We ran GGA-PBEsol on La3Au4 [R-3] and found that its density of states within about 0.4 eV of the Fermi level is 0.769 states/eV per atom. When Zr$_4$Nb$_2$C$_3$N$_3$ [P$\bar{3}$m1] (P-3m1 order with 33% unlike pairs) is calculated with GGA-PBEsol, the density of states within about 0.4 eV of the Fermi level is 0.296 states/eV per atom. When NbWMo$_2$Ge$_8$ [Pmmm] is calculated with LDA, the density of states within about 0.4 eV of the Fermi level is 0.297 states/eV per atom. When TaSiC2 [P63mc] is calculated with revPBE, the density of states within about 0.4 eV of the Fermi level is 0.341 states/eV per atom. When AlB$_5$N$_4$Sb$_2$ [P3m1] is calculated with rVV10, the density of states within about 0.4 eV of the Fermi level is 0.371 states/eV per atom. When Mo$_3$Ru$_3$Al$_5$ [Cm] (+1.2% biaxial strain in the (001) plane) is calculated with GGA-PBE, the density of states within about 0.4 eV of the Fermi level is 0.748 states/eV per atom. We ran LAK on TiCoSi [Pnma] (remark: doubtful: the average over energy may be far from the value at the Fermi level itself, and can even change the other way) and found that its density of states within about 0.4 eV of the Fermi level is 0.694 states/eV per atom. When IrRh$_2$Co$_9$ [P$\bar{6}$2m] (+1.5% biaxial strain in the (0001) plane) is calculated with LDA (remark: doubtful: the average over energy may be far from the value at the Fermi level itself, and can even change the other way), the density of states within about 0.4 eV of the Fermi level is 1.284 states/eV per atom.